First-principles data

Compound & Symmetry & Case & Functional & Remark & Result \\
\hline
ordered Mg$_{0.4}$Cd$_{0.6}$Se & I$\bar{4}$m2, no. 119 & selenium antisite on the cadmium site, on the 2a site, fractional coordinates 0, 0, 0 & r²SCAN+rVV10 with HSE06 band edges & further charges may be stable & unpaired electron number in the q = +2 state 0.00; unpaired electron number in the q = +1 state 1; unpaired electron number in the q = 0 state 0.00; unpaired electron number in the q = -2 state 0.00 \\
ordered Mg$_{0.25}$Cd$_{0.75}$Se & P$\bar{4}$3m, no. 215 & cadmium monovacancy & HSE06 & further charges may be stable & trap level E$_t$ − E$_v$ (2+/0) 0.64 eV; trap depth E$_c$ − E$_t$ (2+/0) 1.40 eV; trap level E$_t$ − E$_v$ (0/2−) 0.96 eV; trap depth E$_c$ − E$_t$ (0/2−) 1.07 eV \\
dicalcium manganate (101) & I4/mmm, no. 139 & MnO-terminated, with O beneath and, on the other side, O-terminated, with Ca beneath & r²SCAN+U & - & average surface energy of the two slab faces 1.55 J m⁻²; position of filled surface states above the valence band edge 0.16 eV; onset of empty surface states below the bulk CB edge 0.30 eV; mean tensile surface stress averaged over in-plane directions 0.6 N/m \\
Zr$_3$O$_3$N$_2$ & Cmcm, no. 63 & hydrogen interstitial defect, optimal growth conditions for forming the defect & r²SCAN with HSE06 band edges & further charges may be stable & ΔE$_f$(q = +1) with the Fermi energy at the VBM -1.38 eV; ΔE$_f$(q = -1) with the Fermi energy at the VBM 4.22 eV \\